HSE06 hybrid DFT run on CdZnSeTe [Cc], (010) surface, 17.2 Å film finished: conduction band minimum below the vacuum level = 3.9 eV
rev-vdW-DF2 run on Sn4PbSeTe4 (100) [I4/mmm], 4.4 Å slab finished: conduction band minimum below the vacuum level = 3.8 eV
HSE12 run on Pb3Sn2Se2Te3 [C2/m], (100) surface, 19.1 Å film finished: conduction band minimum below the vacuum level = 3.9 eV
r2SCAN meta-GGA run on Zn2MnN3 (100) [Cmc21], 9.4 Å slab (remark: not the ground state) finished: conduction band minimum below the vacuum level = 4.3 eV
HLE17 run on AgK4Cl5 (100) [I4], 14.3 Å slab finished: conduction band minimum below the vacuum level = 2.3 eV
DFT (PBEsol) run on Au2RbPSe4 (010) [I222], 12.0 Å slab finished: conduction band minimum below the vacuum level = 3.7 eV
rVV10 run on InGeS3 [C2/m], two-dimensional (2D) nanosheet, 2-layer stack finished: conduction band minimum below the vacuum level = 5.3 eV
DFT (PBEsol) run on TaRhO4 (001) [P2/c], 10.2 Å slab finished: conduction band minimum below the vacuum level = 5.6 eV
HSE06+D3 run on NbS2Br2 [C2/m], two-dimensional (2D) nanosheet, 2-layer stack finished: conduction band minimum below the vacuum level = 3.7 eV
rMS-RPBEl run on Rb2Te5 (110) [C2/m], 20.2 Å slab finished: conduction band minimum below the vacuum level = 2.6 eV
HISS run on SnPb2Mg2S5 (11-20) [R3m], 5.9 Å slab finished: conduction band minimum below the vacuum level = 3.7 eV
HISS run on MnScCsBr6 (11-20) [P312], 10.2 Å slab finished: conduction band minimum below the vacuum level = 2.9 eV
DFT (PBEsol) run on ZnGdPO (11-20) [R-3m], 7.8 Å slab finished: conduction band minimum below the vacuum level = 3.1 eV
vdW-DF3-opt2 run on YLi3As2 (10-10) [P-3m1], 10.9 Å slab finished: conduction band minimum below the vacuum level = 3.9 eV